Simulation summary

With r²SCAN, we obtain for tetragonal Ti5NbGa4 intermetallic in P4/mmm, no. 123 a perceptual lightness L* of 79, an a* value of 1, a yellowness (b*) of 3 and a chroma (C*_ab) of 3. Calculations on rhombohedral KGdTeSe in R3m, no. 160 with HSE06 yield a calculated minimum direct band gap of 2.19 eV and a calculated fundamental gap including spin–orbit effects of 1.85 eV. With r²SCAN, we obtain for monoclinic Y4NSe2S in P2/m, no. 10 a 3p orbital population per S atom (occupied states) of 4.6 and a S 3p-band center vs. E_F (occupied states) of -5.70 eV. With r2SCAN+rVV10, we obtain for monoclinic C10H14S2 in C2/c, no. 15 a m*_h (18° off [10−1]) of 1.1 m₀, a m*_h (9° off [101]) of 6.5 m₀ and a b-axis hole mass m_h,b of 6.8 m₀. Calculations on Hf3Bi in Cmcm with r²SCAN yield a perceptual lightness L* of 77, an a* value of 1, a yellowness (b*) of 2 and a chroma (C*_ab) of 2. With r²SCAN, we obtain for orthorhombic La5FeZn2 intermetallic in Pbam, no. 55 a largest sphere-integrated spin magnetic moment of 2.08 μB and an E(best non-AM order) − E(best AM order) of -9.8 meV per magnetic atom. With r²SCAN, we obtain for monoclinic calcium gallium silicide (Ca3Ga4Si2) in C2/m, no. 12 a wavelength of the reflectance dip of 740 nm and a dip reflectance of 46 %. Calculations on tetragonal Nb5Cr4Mn intermetallic in P4/mmm, no. 123 with r²SCAN yield a 4d orbital population per Nb atom (occupied states) of 4.2, a Nb 4d-band center vs. E_F (occupied states) of -2.25 eV, a 3d orbital population per Cr atom (occupied states) of 5.1, a Cr 3d-band center vs. E_F (occupied states) of -1.58 eV, a 3d orbital population per Mn atom (occupied states) of 5.9 and a Mn 3d-band center vs. E_F (occupied states) of -1.72 eV. Calculations on tetragonal Pd9Sb2Te in P4/mmm, no. 123 with r²SCAN yield a mean net atomic charge of Pd from Bader analysis of -0.17 e, a mean net atomic charge of Sb from Bader analysis of 0.67 e and a mean net atomic charge of Te from Bader analysis of 0.16 e. Calculations on orthorhombic Hf4FeCu3 intermetallic in Pmmm, no. 47 with r²SCAN yield a bulk modulus B of 137 GPa. Calculations on tetragonal MgCo3Al2 intermetallic in P4/mmm, no. 123 with r²SCAN yield a Re(ε) at 633 nm of -0.44 and an ε″(633 nm) of 19. Calculations on hexagonal CaCu2Zn intermetallic in P6_3/mmc, no. 194 with r²SCAN yield a mean net atomic charge of Ca from Bader analysis of 1.39 e, a mean net atomic charge of Cu from Bader analysis of -0.60 e and a mean net atomic charge of Zn from Bader analysis of -0.19 e.